Computed values

[SevenNet-0+D3(BJ) (machine-learned potential)] Mo5S6Se4 (#8), neutral sulfur on the molybdenum site (next to 5 S and 1 Se), relative to the pure elements, supercell of 30 atoms: formation enthalpy = 4.5 eV
[HSE06 hybrid DFT] In2Pd9Sb (#123), silver-for-indium substitution, sublattice concentration 1/8: DOS within ~0.4 eV of EF = 0.411 states/eV per atom
[vdW-DF3-opt1] BiSnInMg, (110) slab, ~7 Å thick, indexed on the ordered crystal's axes, outermost In replaced by Tl: work function Φ = 4.1 eV
[SevenNet-l3i5 (machine-learned potential)] BiK3O4 (#2), neutral vacant oxygen site (site 1 of 4), relative to the pure elements, supercell of 32 atoms: formation enthalpy = 1.3 eV
[HSE06 hybrid DFT] Cu2Ti (#191), zirconium-for-titanium substitution, sublattice concentration 1/9: DOS within ~0.4 eV of EF = 0.574 states/eV per atom
[DD-RSH-CAM] Bi2UO6 (#164), lead-for-bismuth substitution, sublattice concentration 1/8: calculated highest occupied to lowest unoccupied eigenvalue gap = 1.457 eV, net magnetic moment of the simulation cell (spin only) = 1 Bohr magnetons, highest spin moment of any atom = 0.315 Bohr magnetons
[HSE06 hybrid DFT] Sn2GeSi3N8 (#9): cell volume per atom = 13 Å³/atom
[r2SCAN meta-GGA] Zn3MgSeTe3 (#160): cell parameter a = 4.300 Å, unit cell dimension c = 42.05 Å
[TM] Sn2S3Te, neutral Te vacancy in a sheet, 36-atom cell (remark: doubtful): work function Φ = 4.9 eV
[HISS] NaH3N2C2O3 (P21/m): calculated largest energy gap near the Fermi level = 3.725 eV, calculated highest occupied to lowest unoccupied eigenvalue gap = 3.725 eV
[TM] SnRhY2 (0 1 0) surface (#11), t_film = 5.8 Å: DOS within ~0.2 eV of EF = 0.640 states/eV per atom
[SevenNet-l3i5 (machine-learned potential)] Cs2K2CdAsP (R3m): bulk modulus = 13 GPa